## 4H-silicon carbide, B substituting for C paired with O substituting for C, polytype 4H, defect charge -1, C position with 4-fold Si coordination at 1.89 Å
DFT (r2SCAN) results
remark: such values missed their lab check; the frozen core may make Si's shifts 10 to 20% too large
defect-induced change in the 2p binding energy of one silicon atom 4.2 Å from the center of the defect (initial-state model, relative to the perfect crystal): -0.22 eV

## Ru in Fm-3m, intrinsic stacking fault on (111), under 2% compressive biaxial strain in the plane
PBEsol on r2SCAN geometries results
remark: not checked against measurements
fault energy per unit area: -435 mJ/m²

## amorphous Al2O3 film surface carrying 7.2 fluorine atoms per nm², reaction Al* + 3 F* + 2 HCOOH(g) → Al vacancy + AlF(HCOO)2(g) + 2 HF(g) at a top Al atom (originally bonded to 2 O and 2 F), simulation cell with a 1.11 nm² cross-section parallel to the surface
RPBE//r2SCAN+rVV10 results
remark: r2SCAN+rVV10 missed its lab check on which materials etch; one patch of a glass that a learned potential made; the surface is metastable, as it has a lower form
overall reaction energy, normalised to the number of atoms removed: 1.86 eV

## gas-phase reaction SbCl2I → SbCl2 + I
r2SCAN-D4//PBE0-D3(BJ) results
reaction enthalpy for bond cleavage at 298 K: 209.9 kJ/mol

## neutral Ti atom interacting with a neutral Pt atom in vacuum, lowest unrestricted SCF solution located
scalar-relativistic r2SCAN results
N↑ − N↓ at 0.7 Å separation: 2
N↑ − N↓ at 0.8 Å separation: 2
N↑ − N↓ at 0.9 Å separation: 2
N↑ − N↓ at 1 Å separation: 2
N↑ − N↓ at 1.1 Å separation: 2
N↑ − N↓ at 1.2 Å separation: 2

## clean (010) facet of β-Ga2O3, reaction GaCl3(PMe3)* + 3 H* (on O) → Ga vacancy holding 3 H + GaCl3(PMe3)(g) at a top Ga atom (originally bonded to 3 O), simulation cell with a 1.37 nm² cross-section parallel to the surface
r2SCAN+rVV10 results
remark: not checked against measurements; a state may be metastable; the surface is metastable, as it has a lower form
E_des of the etch product: 3.23 eV

## tetragonal (P42/nmc) ZrO2 with uncompensated vacancies on 1.56% of the O sites, clamped to the polar phase's (111) plane at 0% biaxial strain, in its own lowest orientation, Zr32O63 cell
r2SCAN+rVV10 results
mean Bader charge on Zr atoms: 2.66 e
mean Bader charge on O atoms: -1.35 e

## gaseous InMe(acac)⁺, singlet, cation of: (acetylacetonato)(methyl)indium
ωB97X-D3(BJ) results
ZPE: 4.080 eV